Simulation summary

When SnSi4C3Ge2 in Imm2 is calculated with PET-OMAD-S (machine-learned potential) (remark: doubtful: it includes the strain energy of another functional's geometry), the formation energy is 0.23 eV atom⁻¹.

We ran PBEsol on cubic Y₃SiN in #221 and found that its formation energy is -1.06 eV atom⁻¹.

We ran r²SCAN on orthorhombic Ga₂STe₂ in #44 and found that its formation energy is -0.52 eV atom⁻¹.

We ran MS2 on tetragonal VTaGe in #139 (remark: doubtful: it includes the strain energy of another functional's geometry) and found that its formation energy is -0.16 eV atom⁻¹.

When orthorhombic Cu₃In₂Sn in #38 is calculated with RPA@r²SCAN, the formation energy is 0.11 eV atom⁻¹.

When rhombohedral Zn₂SnSiO₆ in #146 is calculated with LDA (remark: doubtful: it includes the strain energy of another functional's geometry), the formation energy is -2.13 eV atom⁻¹.

When Ca2PtCuAl4 in Amm2 is calculated with PBEsol, the formation energy is -0.60 eV atom⁻¹.

When orthorhombic Mg₆SiGe₃ in #71 is calculated with r²SCAN, the formation energy is -0.14 eV atom⁻¹.

We ran PBEsol on PdPt2AsTe in P21/m and found that its formation energy is -0.23 eV atom⁻¹.

When orthorhombic V₁₅Co in #65 is calculated with SevenNet-0 (machine-learned potential) (remark: doubtful: it relaxed to a cell whose proportions differ from the given one's by over 8%), the formation energy is -0.04 eV atom⁻¹.

When tetragonal Ti₄Ru₂NiAl₉ in #99 is calculated with revTPSS (remark: doubtful: it includes the strain energy of another functional's geometry), the formation energy is -0.42 eV atom⁻¹.

We ran rMS-RPBEl on tetragonal LaMnIn₅ in #123 (remark: doubtful: it includes the strain energy of another functional's geometry) and found that its formation energy is -0.29 eV atom⁻¹.

When tetragonal Pb₂SnSiSb₄ in #82 is calculated with r²SCAN, the formation energy is 0.20 eV atom⁻¹.

We ran HSE06 on TaWSi4 in P4/nmm (remark: doubtful: it includes the strain energy of another functional's geometry) and found that its formation energy is -0.41 eV atom⁻¹.

We ran PBEsol on tetragonal La₂YO₂ in #139 and found that its formation energy is -2.09 eV atom⁻¹.

When monoclinic Sc₅TiRu₈In₂ in #10 is calculated with r²SCAN, the formation energy is -0.50 eV atom⁻¹.

When trigonal Ag₈Li in #164 is calculated with SevenNet-l3i5 (machine-learned potential), the formation energy is -0.04 eV atom⁻¹.

We ran r²SCAN+rVV10 on orthorhombic Y₂NiPdSi in #44 (remark: doubtful: it includes the strain energy of another functional's geometry) and found that its formation energy is -0.80 eV atom⁻¹.

When monoclinic Mg₄CdHgS₆ in #10 is calculated with r²SCAN, the formation energy is -1.23 eV atom⁻¹.

We ran RPA@r²SCAN on tetragonal Ti₄Mn in #87 and found that its formation energy is -0.08 eV atom⁻¹.

We ran r²SCAN+SOC on cubic MgPo in #216 and found that its formation energy is -0.65 eV atom⁻¹.

When tetragonal FeTlAl in #107 is calculated with LDA (remark: doubtful), the formation energy is 0.20 eV atom⁻¹.

When tetragonal BaAuZn₂Ga in #107 is calculated with PBEsol, the formation energy is -0.41 eV atom⁻¹.

We ran r²SCAN on orthorhombic BaSrMg₅Au₅ in #47 and found that its formation energy is -0.57 eV atom⁻¹.

We ran r²SCAN on hexagonal TiIrSi in #189 and found that its formation energy is -1.05 eV atom⁻¹.

We ran PBEsol on orthorhombic TaNbMo₂ in #47 and found that its formation energy is -0.09 eV atom⁻¹.

When orthorhombic V₃Co₄Si in #47 is calculated with PBEsol, the formation energy is -0.22 eV atom⁻¹.

We ran RPA@PBEsol on Mn3FeAl4 in P4/mmm (remark: doubtful: it includes the strain energy of another functional's geometry) and found that its formation energy is -0.23 eV atom⁻¹.

We ran MACE-MPA-0+D3(BJ) (machine-learned potential) on trigonal GaYN₂ in #164 and found that its formation energy is -0.93 eV atom⁻¹.

When monoclinic Fe₃Al₄ in #12 is calculated with r²SCAN, the formation energy is -0.10 eV atom⁻¹.

When Mg3Hg4Se7 in R3m (R3m order with 14% unlike pairs) is calculated with r²SCAN, the formation energy is -0.77 eV atom⁻¹.

When rhombohedral Na₃TaSeTe₃ in #160 is calculated with PBEsol, the formation energy is -0.65 eV atom⁻¹.